First-principles data

Compound	Case	Method	Remark	E$_{seg}$ at the most stable site, relative to a bulk MoSi$_2$ interstitial site (negative = bound) [eV]
interstitial C atom at the 3C-SiC(111)/tetragonal MoSi$_2$(110) coincidence interface with Si termination on the SiC side	one solute atom per 0.71 nm², matched at 4:9 surface cells, rotated by 0.1°, SiC strained by -2% and -2.3%	r2SCAN meta-GGA	not checked against measurements; an idealized interface, with no sites tried inside the SiC	-4.80
tetragonal MoSi$_2$(110)/TiN(111) CSL heterointerface (N-terminated TiN) with interstitial B	one solute atom per 0.71 nm², matched at 4:9 surface cells, rotated by 0.1°, TiN strained by 0.9% and 0.6%	GGA-PBEsol	not checked against measurements; an idealized interface, with no sites tried inside the TiN	-2.96